Relaxed structures from a DFT study of Ge on C's site at the 30° Shockley partial in C (Fd-3m)

They can include metastable forms and reference structures, such as a clean host or a free molecule. Learned potentials proposed many of the starting structures, and made any amorphous part.

The defect in the dipole's cell (C575Ge), relaxed in r2SCAN:
576
Lattice="13.4648 -12.3769 0.6472 12.7765 12.3769 -0.4994 0 0 10.0687" pbc="T T T"
C 7.855 5.911 -0.179
C 10.814 3.848 -0.058
C 16.619 4.385 -0.072
C 12.256 5.907 -0.055
C 16.609 5.915 -0.084
C 9.33 6.42 -0.114
C 13.71 6.421 -0.05
C 18.053 6.436 -0.126
C 9.344 7.967 -0.1
C 9.403 1.781 -0.024
C 13.774 1.799 0.013
C 10.849 2.308 -0.017
C 15.209 2.321 -0.008
C 15.179 3.861 -0.042
C 12.267 4.366 -0.045
C 13.719 7.961 -0.037
C 10.816 8.484 -0.048
C 15.169 8.471 -0.045
C 10.856 10.033 0
C 15.193 10.01 -0.009
C 12.33 10.548 0.028
C 8.117 -0.293 0.133
C 12.397 -0.262 0.086
C 9.508 0.236 0.076
C 13.829 0.255 0.067
C 8.142 -1.853 0.206
C 18.366 -4.388 0.305
C 6.735 -3.939 0.313
C 6.735 -2.454 0.303
C 5.279 -4.426 0.375
C 19.823 -3.875 0.371
C 19.822 -2.329 0.351
C 21.334 -2.003 0.526
C 3.852 -1.859 0.467
C 3.887 -0.282 0.559
C 2.507 0.251 0.621
C 2.63 1.815 0.74
C 25.882 -0.259 0.76
Ge 21.454 -0.235 0.796
C 24.466 0.277 0.795
C 4.13 2.315 0.803
C 4.16 3.86 0.863
C 21.667 2.391 1.007
C 21.682 3.916 1.011
C 5.642 4.353 0.977
C 7.118 6.434 1.044
C 8.607 3.839 1.138
C 18.783 4.422 1.117
C 18.78 5.938 1.109
C 6.027 -0.436 1.201
C 7.183 1.743 1.154
C 20.192 1.946 1.157
C 8.639 2.292 1.186
C 17.369 2.345 1.212
C 13.003 3.853 1.225
C 17.348 3.883 1.176
C 10.071 4.36 1.177
C 14.448 4.37 1.216
C 10.063 5.906 1.166
C 14.437 5.908 1.205
C 11.526 6.422 1.197
C 15.884 6.424 1.186
C 11.538 7.967 1.213
C 15.888 7.956 1.194
C 13.001 8.479 1.231
C 14.573 -0.257 1.335
C 11.658 0.25 1.334
C 15.999 0.267 1.313
C 11.593 1.793 1.267
C 15.944 1.812 1.254
C 13.035 2.312 1.26
C 13.036 10.023 1.273
C 14.494 10.538 1.277
C 11.751 -10.531 1.382
C 13.209 -10.024 1.385
C 13.242 -8.48 1.429
C 14.703 -7.974 1.446
C 13.234 -3.859 1.442
C 13.2 -2.318 1.409
C 10.288 -1.815 1.418
C 14.641 -1.801 1.401
C 10.227 -0.272 1.361
C 18.814 -0.197 1.357
C 7.347 0.202 1.351
C 10.353 -7.954 1.472
C 10.354 -6.423 1.481
C 14.713 -6.43 1.465
C 11.802 -5.91 1.461
C 16.175 -5.922 1.496
C 11.789 -4.373 1.452
C 16.164 -4.375 1.487
C 8.886 -3.88 1.496
C 17.624 -3.858 1.526
C 8.861 -2.344 1.465
C 17.592 -2.308 1.482
C 6.009 -1.908 1.55
C 19.044 -1.762 1.513
C 19.114 -6.461 1.619
C 7.455 -5.931 1.562
C 7.45 -4.413 1.557
C 20.045 0.512 1.6
C 20.588 -4.385 1.686
C 4.556 -3.914 1.657
C 4.572 -2.392 1.671
C 22.084 -3.9 1.805
C 22.105 -2.367 1.847
C 4.739 0.213 1.792
C 23.61 -1.819 1.914
C 1.788 -0.27 1.861
C 0.372 0.26 1.898
C 23.765 -0.236 2.068
C 4.866 1.764 2.058
C 22.427 0.361 2.234
C 22.404 1.893 2.232
C 6.386 2.245 2.303
C 6.385 3.819 2.285
C 20.956 4.435 2.299
C 7.856 5.911 2.34
C 19.485 2.492 2.394
C 19.492 3.964 2.372
C 7.858 4.349 2.356
C 16.62 4.385 2.446
C 16.61 5.917 2.433
C 9.33 6.42 2.408
C 18.055 6.437 2.392
C 9.343 7.967 2.426
C 9.394 1.779 2.496
C 13.776 1.8 2.531
C 18.076 1.862 2.48
C 10.846 2.305 2.501
C 15.21 2.321 2.51
C 10.812 3.847 2.46
C 15.18 3.861 2.476
C 12.266 4.365 2.472
C 12.256 5.907 2.462
C 13.711 6.422 2.467
C 13.721 7.962 2.48
C 10.816 8.483 2.473
C 15.175 8.474 2.472
C 10.851 10.03 2.521
C 15.207 10.015 2.506
C 12.329 10.545 2.549
C 13.916 -10.548 2.629
C 12.403 -0.262 2.603
C 16.696 -0.244 2.61
C 9.469 0.239 2.607
C 13.834 0.257 2.585
C 18.067 0.285 2.567
C 11.059 -9.992 2.679
C 15.388 -10.035 2.654
C 11.078 -8.463 2.711
C 15.425 -8.492 2.705
C 12.525 -7.958 2.7
C 12.531 -6.422 2.715
C 13.983 -5.913 2.719
C 9.618 -4.383 2.743
C 13.97 -4.373 2.711
C 11.057 -3.863 2.711
C 15.422 -3.859 2.723
C 11.026 -2.324 2.678
C 15.384 -2.318 2.686
C 8.119 -1.834 2.728
C 12.46 -1.805 2.656
C 16.825 -1.792 2.695
C 8.025 -0.301 2.661
C 16.899 -7.99 2.754
C 8.183 -6.429 2.797
C 16.91 -6.439 2.774
C 9.629 -5.913 2.753
C 18.381 -5.929 2.84
C 18.378 -4.365 2.824
C 6.716 -3.896 2.834
C 6.702 -2.352 2.824
C 5.276 -4.416 2.893
C 19.854 -3.838 2.891
C 19.853 -2.262 2.872
C 3.887 -1.858 2.981
C 21.39 -1.777 3.097
C 3.993 -0.301 3.063
C 2.556 0.246 3.121
C 20.235 0.459 3.199
C 25.888 -0.262 3.296
C 21.577 -0.193 3.349
C 24.482 0.268 3.334
C 2.643 1.811 3.252
C 4.136 2.308 3.315
C 4.165 3.859 3.377
C 21.675 2.423 3.509
C 21.684 3.933 3.531
C 5.645 4.355 3.492
C 20.244 1.933 3.565
C 18.78 4.43 3.65
C 18.778 5.943 3.638
C 7.12 6.441 3.559
C 7.162 1.736 3.681
C 8.632 2.286 3.706
C 17.363 2.349 3.738
C 8.604 3.835 3.656
C 13.003 3.853 3.742
C 17.345 3.886 3.702
C 10.07 4.358 3.695
C 14.448 4.37 3.733
C 10.063 5.904 3.683
C 14.437 5.908 3.722
C 11.527 6.42 3.714
C 15.883 6.423 3.704
C 11.54 7.965 3.729
C 15.887 7.953 3.713
C 13.003 8.477 3.748
C 18.942 -0.2 3.786
C 11.661 0.25 3.844
C 15.984 0.266 3.846
C 11.595 1.793 3.783
C 15.939 1.813 3.78
C 13.036 2.312 3.777
C 13.04 10.02 3.787
C 14.499 10.537 3.79
C 11.758 -10.535 3.907
C 13.211 -10.023 3.906
C 13.242 -8.48 3.948
C 13.198 -2.318 3.928
C 10.29 -1.815 3.93
C 14.638 -1.801 3.922
C 10.234 -0.271 3.869
C 14.565 -0.257 3.867
C 7.272 0.2 3.936
C 14.704 -7.972 3.964
C 10.354 -7.947 3.99
C 10.356 -6.419 4
C 14.714 -6.428 3.983
C 11.802 -5.908 3.979
C 16.177 -5.918 4.014
C 11.789 -4.373 3.97
C 16.168 -4.37 4.004
C 8.887 -3.879 4.008
C 13.234 -3.858 3.96
C 17.633 -3.848 4.042
C 8.863 -2.344 3.976
C 17.602 -2.296 3.996
C 19.072 -1.742 4.02
C 19.118 -6.455 4.134
C 7.455 -5.929 4.073
C 7.45 -4.412 4.064
C 20.593 -4.366 4.2
C 4.552 -3.917 4.18
C 4.563 -2.399 4.208
C 5.984 -1.905 4.16
C 22.076 -3.871 4.312
C 22.105 -2.315 4.367
C 23.602 -1.815 4.435
C 1.804 -0.272 4.369
C 4.662 0.219 4.376
C 0.39 0.258 4.404
C 5.972 -0.433 4.524
C 23.698 -0.248 4.569
C 22.244 0.303 4.641
C 4.845 1.774 4.586
C 22.354 1.866 4.721
C 6.379 2.257 4.822
C 6.382 3.824 4.803
C 20.959 4.43 4.814
C 19.531 2.366 4.89
C 19.517 3.909 4.878
C 7.858 4.351 4.872
C 7.857 5.914 4.854
C 9.329 6.424 4.919
C 18.052 6.439 4.911
C 9.341 7.977 4.934
C 9.403 1.78 5.01
C 18.113 1.837 4.984
C 10.849 2.307 5.017
C 15.207 2.322 5.029
C 10.814 3.847 4.976
C 15.178 3.862 4.995
C 12.267 4.365 4.989
C 16.617 4.386 4.965
C 12.257 5.906 4.979
C 16.608 5.917 4.952
C 13.711 6.42 4.984
C 13.72 7.96 4.997
C 10.818 8.483 4.985
C 15.17 8.471 4.99
C 10.859 10.027 5.033
C 15.195 10.009 5.025
C 13.925 -10.549 5.143
C 12.396 -0.262 5.123
C 16.76 -0.244 5.104
C 9.509 0.236 5.111
C 13.826 0.256 5.105
C 18.202 0.299 5.053
C 13.773 1.8 5.05
C 12.334 10.544 5.06
C 11.04 -10.015 5.191
C 15.394 -10.036 5.168
C 11.068 -8.472 5.227
C 15.428 -8.492 5.22
C 12.522 -7.964 5.217
C 12.529 -6.424 5.232
C 13.983 -5.913 5.236
C 13.971 -4.372 5.227
C 11.055 -3.862 5.228
C 15.426 -3.857 5.24
C 11.022 -2.324 5.196
C 15.39 -2.314 5.201
C 8.142 -1.853 5.241
C 12.457 -1.805 5.174
C 16.841 -1.787 5.208
C 8.117 -0.293 5.168
C 16.901 -7.991 5.27
C 8.18 -6.426 5.316
C 16.912 -6.438 5.289
C 9.627 -5.912 5.271
C 9.615 -4.382 5.261
C 18.38 -4.363 5.34
C 6.735 -3.938 5.348
C 6.735 -2.453 5.338
C 18.382 -5.927 5.356
C 5.278 -4.424 5.411
C 19.853 -3.832 5.408
C 19.852 -2.253 5.391
C 3.853 -1.859 5.501
C 21.377 -1.772 5.625
C 3.89 -0.282 5.592
C 2.513 0.25 5.655
C 25.889 -0.264 5.789
C 24.471 0.265 5.822
C 2.634 1.815 5.774
C 4.132 2.316 5.837
C 21.508 -0.214 5.886
C 4.162 3.862 5.896
C 21.669 2.4 6.026
C 21.682 3.922 6.044
C 5.644 4.355 6.01
C 18.78 5.937 6.146
C 7.121 6.439 6.074
C 6.027 -0.436 6.235
C 7.184 1.743 6.188
C 20.23 1.913 6.155
C 8.639 2.292 6.22
C 17.375 2.343 6.246
C 8.608 3.838 6.171
C 17.35 3.881 6.212
C 10.072 4.359 6.209
C 18.785 4.419 6.153
C 10.064 5.903 6.196
C 14.437 5.908 6.24
C 11.527 6.42 6.23
C 15.884 6.424 6.222
C 11.54 7.964 6.245
C 15.889 7.956 6.229
C 16.008 0.267 6.348
C 11.593 1.793 6.302
C 15.948 1.811 6.29
C 13.035 2.312 6.295
C 13.003 3.853 6.26
C 14.448 4.371 6.251
C 13.003 8.477 6.264
C 13.039 10.02 6.305
C 14.496 10.536 6.309
C 11.756 -10.54 6.414
C 13.213 -10.026 6.417
C 13.2 -2.318 6.444
C 14.643 -1.8 6.436
C 10.227 -0.272 6.396
C 14.577 -0.257 6.373
C 18.892 -0.206 6.356
C 7.348 0.202 6.385
C 11.657 0.25 6.37
C 13.242 -8.483 6.462
C 10.352 -7.953 6.505
C 14.704 -7.973 6.479
C 10.354 -6.422 6.515
C 14.714 -6.429 6.499
C 11.802 -5.91 6.495
C 16.177 -5.92 6.53
C 11.789 -4.373 6.486
C 16.168 -4.372 6.52
C 8.886 -3.879 6.531
C 13.235 -3.858 6.476
C 8.861 -2.343 6.499
C 17.599 -2.302 6.513
C 10.288 -1.815 6.453
C 19.057 -1.752 6.544
C 20.215 0.436 6.491
C 7.454 -5.928 6.597
C 7.449 -4.411 6.592
C 17.631 -3.851 6.559
C 6.009 -1.908 6.585
C 19.118 -6.456 6.651
C 20.595 -4.371 6.713
C 4.556 -3.914 6.693
C 4.573 -2.391 6.706
C 22.081 -3.88 6.821
C 4.74 0.213 6.827
C 22.115 -2.332 6.874
C 23.618 -1.825 6.941
C 1.794 -0.272 6.891
C 0.381 0.258 6.924
C 23.753 -0.257 7.051
C 22.366 0.275 7.082
C 4.866 1.764 7.092
C 22.395 1.863 7.215
C 6.386 2.245 7.336
C 6.385 3.819 7.318
C 20.958 4.434 7.327
C 19.506 2.453 7.407
C 19.502 3.942 7.395
C 7.858 4.348 7.388
C 7.856 5.909 7.369
C 9.331 6.416 7.431
C 18.056 6.436 7.427
C 9.344 7.958 7.443
C 9.394 1.78 7.53
C 18.099 1.85 7.505
C 10.845 2.305 7.536
C 15.213 2.32 7.544
C 10.812 3.847 7.494
C 15.182 3.86 7.51
C 12.266 4.365 7.507
C 16.622 4.383 7.48
C 12.256 5.907 7.496
C 16.61 5.916 7.468
C 13.711 6.422 7.502
C 13.721 7.962 7.514
C 10.818 8.479 7.502
C 15.175 8.474 7.506
C 10.856 10.024 7.55
C 15.207 10.015 7.54
C 12.405 -0.262 7.637
C 16.732 -0.244 7.632
C 9.469 0.239 7.641
C 13.837 0.256 7.619
C 18.128 0.286 7.579
C 13.778 1.799 7.565
C 12.332 10.543 7.578
C 13.921 -10.549 7.66
C 11.055 -10.012 7.699
C 15.39 -10.035 7.686
C 11.073 -8.471 7.74
C 15.426 -8.492 7.738
C 12.524 -7.963 7.732
C 12.53 -6.424 7.748
C 13.971 -4.372 7.744
C 11.057 -3.863 7.745
C 11.026 -2.324 7.713
C 15.389 -2.316 7.719
C 12.461 -1.805 7.69
C 16.835 -1.791 7.726
C 8.025 -0.301 7.696
C 16.9 -7.99 7.788
C 8.182 -6.429 7.83
C 16.911 -6.439 7.807
C 9.628 -5.913 7.787
C 13.983 -5.913 7.752
C 9.617 -4.383 7.777
C 15.424 -3.859 7.756
C 8.119 -1.834 7.763
C 18.381 -5.93 7.872
C 5.276 -4.417 7.928
C 18.379 -4.367 7.855
C 6.716 -3.896 7.869
C 19.857 -3.842 7.921
C 6.701 -2.352 7.859
C 19.862 -2.269 7.9
C 3.887 -1.858 8.016
C 21.408 -1.794 8.118
C 3.992 -0.301 8.098
C 2.555 0.245 8.155
C 20.292 0.429 8.199
C 25.892 -0.264 8.306
C 21.627 -0.216 8.278
C 24.492 0.264 8.333
C 2.642 1.81 8.286
C 4.135 2.307 8.349
C 4.163 3.857 8.41
C 21.684 2.416 8.513
C 5.644 4.351 8.525
C 20.266 1.902 8.582
C 21.686 3.928 8.551
C 7.118 6.432 8.59
C 7.161 1.736 8.715
C 8.632 2.286 8.74
C 8.604 3.836 8.69
C 17.35 3.88 8.733
C 10.07 4.358 8.728
C 18.786 4.417 8.677
C 10.063 5.904 8.715
C 18.781 5.936 8.669
C 11.527 6.42 8.748
C 15.883 6.423 8.738
C 15.887 7.953 8.747
C 18.982 -0.215 8.815
C 11.595 1.793 8.817
C 15.946 1.811 8.81
C 13.036 2.312 8.81
C 17.373 2.342 8.766
C 13.003 3.853 8.776
C 14.448 4.37 8.767
C 14.437 5.908 8.757
C 11.539 7.965 8.763
C 13.002 8.478 8.782
C 13.039 10.022 8.821
C 14.497 10.537 8.824
C 11.762 -10.537 8.93
C 13.213 -10.023 8.935
C 10.234 -0.271 8.903
C 14.573 -0.257 8.895
C 11.661 0.251 8.878
C 16 0.265 8.872
C 13.243 -8.481 8.979
C 14.704 -7.973 8.997
C 10.355 -7.949 9.019
C 10.356 -6.421 9.031
C 14.713 -6.429 9.016
C 11.803 -5.909 9.012
C 16.176 -5.921 9.047
C 11.789 -4.373 9.003
C 16.167 -4.372 9.036
C 8.887 -3.88 9.042
C 13.235 -3.858 8.993
C 8.863 -2.344 9.011
C 13.2 -2.318 8.961
C 17.604 -2.301 9.026
C 10.29 -1.815 8.964
C 14.641 -1.801 8.954
C 7.271 0.201 8.97
C 7.456 -5.932 9.106
C 7.45 -4.414 9.099
C 17.631 -3.855 9.074
C 19.077 -1.763 9.051
C 19.115 -6.462 9.167
C 20.588 -4.386 9.228
C 4.552 -3.918 9.214
C 4.562 -2.399 9.242
C 5.984 -1.905 9.195
C 22.084 -3.908 9.321
C 22.106 -2.385 9.37
C 1.799 -0.272 9.402
C 4.66 0.219 9.411
C 0.382 0.259 9.435
C 23.606 -1.826 9.461
C 22.387 0.358 9.462
C 5.971 -0.433 9.559
C 23.745 -0.246 9.557
C 4.844 1.773 9.621
C 22.388 1.881 9.71
C 6.381 3.823 9.838
C 20.961 4.42 9.845
C 6.378 2.256 9.857
C 19.53 2.358 9.927
C 19.519 3.901 9.908
C 7.857 4.35 9.907
C 18.113 1.834 10.016
C 16.761 -0.246 10.132
C 18.201 0.299 10.089
C 13.92 -10.549 10.176
C 11.052 -10 10.215
C 15.39 -10.037 10.202
C 12.524 -7.961 10.249
C 11.023 -2.324 10.23
C 15.391 -2.314 10.234
C 12.458 -1.805 10.207
C 16.842 -1.79 10.239
C 11.073 -8.466 10.258
C 15.425 -8.495 10.254
C 16.898 -7.995 10.304
C 8.181 -6.432 10.348
C 12.53 -6.423 10.265
C 16.907 -6.446 10.324
C 9.627 -5.915 10.305
C 13.984 -5.913 10.27
C 9.615 -4.383 10.294
C 13.972 -4.372 10.261
C 11.055 -3.863 10.262
C 15.425 -3.858 10.273
C 18.373 -5.941 10.39
